KFeTi2O6 (C2/c) by r²SCAN+U -> me* along b 3.1 m₀, electron effective mass along a direction 6° from [10−1] 4.2 m₀, electron effective mass in a direction tilted 21 degrees from the perpendicular to the ab plane 16 m₀
K2Pd(SO4)2 (P-1) by r2SCAN -> electron effective mass me* at 2° from a 2.1 m₀
Al2CTe (I-42d) by r2SCAN -> electron effective mass in the ab plane 0.25 m₀, electron effective mass me* along the c direction 0.55 m₀
CsLa2CuSe4 (Cmcm) by r²SCAN+rVV10 -> electron effective mass along the a axis 0.38 m₀, me* along b 0.98 m₀, electron effective mass me* along the c direction 1.9 m₀
Ba3Al2P4 (Pnma) by r²SCAN+rVV10 -> electron effective mass along the a axis 0.64 m₀, me* along b 1.2 m₀, electron effective mass me* along the c direction 2.6 m₀
Sr(AsF6)(BF4) (Pnma) by r2SCAN -> me* along b 1.2 m₀, electron effective mass me* along the c direction 1.3 m₀, electron effective mass along the a axis 1.4 m₀
CsLiSbCl6 (P312) by r²SCAN+rVV10 -> electron effective mass in the ab plane 7.0 m₀
Gd4OsCl4 (C2/c) by r²SCAN+rVV10 -> electron effective mass in a direction tilted 2 degrees from the perpendicular to the ab plane 2.0 m₀, electron effective mass me* at 2° from a 15 m₀, me* along b 36 m₀
Cs3Pm3PaS8 (R-3m) by r²SCAN+rVV10 -> electron effective mass in the ab plane 0.62 m₀, electron effective mass me* along the c direction 0.74 m₀
Fe2AlO2(BO3) (Pbam) by r²SCAN+U -> electron effective mass me* along the c direction 1.2 m₀, electron effective mass along the a axis 1.3 m₀, me* along b 3.2 m₀
TlBaIO6 (P-31c) by r2SCAN -> electron effective mass in the ab plane 0.44 m₀, electron effective mass me* along the c direction 0.69 m₀
TlPrMo2O8 (P4/nnc) by r2SCAN -> electron effective mass in the ab plane 1.6 m₀, electron effective mass me* along the c direction 1.6 m₀
rhombohedral B4C (R-3m) by r2SCAN -> electron effective mass in the ab plane 1.1 m₀, electron effective mass me* along the c direction 2.2 m₀
C16H12N2O5Pb (C2/c) by r²SCAN+rVV10 -> electron m* at 10° relative to the c axis 1.1 m₀, effective mass of electrons at an angle of 10° to the normal of the (100) plane 8.0 m₀
barium tellurate (BaTeO4) (Pbcn) by r2SCAN -> electron effective mass me* along the c direction 0.53 m₀, me* along b 0.61 m₀, electron effective mass along the a axis 0.73 m₀
IOCl (P21/c) by r²SCAN+rVV10 -> electron effective mass me* at 7° from a 0.68 m₀, me* along b 0.99 m₀, electron effective mass in a direction tilted 7 degrees from the perpendicular to the ab plane 2.3 m₀
C16H20FeLiN (P-1) by r²SCAN+rVV10 -> effective mass of electrons at an angle of 13° to the normal of the (100) plane 6.9 m₀, conduction-band effective mass at 9° to the b direction 14 m₀, electron effective mass in a direction tilted 6 degrees from the perpendicular to the ab plane 24 m₀
Rb2MgNiH6 (P-3m1) by r2SCAN -> electron effective mass in the ab plane 2.3 m₀, electron effective mass me* along the c direction 2.7 m₀
(ClO2)NbF6 (Pmmn) by r²SCAN+rVV10 -> electron effective mass along the a axis 3.4 m₀, electron effective mass me* along the c direction 42 m₀, me* along b 46 m₀
CsCoScTe3 (Cmcm) by r²SCAN+rVV10 -> electron effective mass me* along the c direction 0.69 m₀, electron effective mass along the a axis 2.2 m₀, me* along b 42 m₀
CsRbWS4 (P21/m) by r²SCAN+rVV10 -> me* along b 1.1 m₀, electron effective mass in a direction tilted 12 degrees from the perpendicular to the ab plane 3.6 m₀, electron effective mass me* at 12° from a 11 m₀
C30H24N4O2 (P1) by r²SCAN+rVV10 -> electron effective mass along a direction 3° from [1−10] 4.5 m₀, electron effective mass along a direction 11° from [110] 14 m₀
Ac2SnAt2 (R-3m) by r²SCAN+rVV10 -> electron effective mass in the ab plane 0.28 m₀, electron effective mass me* along the c direction 23 m₀
PbCu2(SeO3)2Br2 (Cmcm) by r2SCAN -> electron effective mass along the a axis 1.1 m₀, me* along b 6.5 m₀, electron effective mass me* along the c direction 15 m₀
NaNbF6 (R-3) by r2SCAN -> electron effective mass in the ab plane 33 m₀, electron effective mass me* along the c direction 25 m₀
CsLi2ErI6 (R-3) by r²SCAN+rVV10 -> electron effective mass in the ab plane 1.4 m₀, electron effective mass me* along the c direction 13 m₀
GaSnTaO6 (P-31c) by r2SCAN -> electron effective mass in the ab plane 0.87 m₀, electron effective mass me* along the c direction 0.72 m₀
CrOSe (C2/m) by r2SCAN -> me* along b 1.0 m₀, effective mass of electrons at an angle of 19° to the normal of the (100) plane 1.2 m₀, electron m* at 19° relative to the c axis 9.6 m₀
Mg2ScNbN4 (P2/m) by r2SCAN -> me* along b 0.24 m₀, electron effective mass along a direction 4° from [101] 0.33 m₀, electron effective mass along a direction 4° from [10−1] 1.1 m₀
C13H8BrNO3S (P-1) by r²SCAN+rVV10 -> electron effective mass me* at 22° from a 1.6 m₀, electron effective mass in a direction tilted 10 degrees from the perpendicular to the ab plane 6.9 m₀, electron effective mass along a direction 7° from [1−10] 11 m₀
Rb2LiPbBr5 (Cmc21) by r²SCAN+rVV10 -> electron effective mass along the a axis 0.31 m₀, electron effective mass me* along the c direction 1.9 m₀
TlLuGeS3 (P21/m) by r²SCAN+rVV10 -> me* along b 0.19 m₀, electron effective mass in a direction tilted 5 degrees from the perpendicular to the ab plane 2.0 m₀, electron effective mass me* at 5° from a 6.9 m₀